Simulation summary

Crystal & System & Method & Remark & log10 of the equilibrium fractional coverage by the intact molecule at 250 °C, ignoring reactions \\
\hline
pristine TiN(100) & pyrrole adsorbed, A = 1.16 nm², P = 10 Pa & transition-state theory on optB88-vdW//r2SCAN+rVV10 & not checked against measurements & -5.2 \\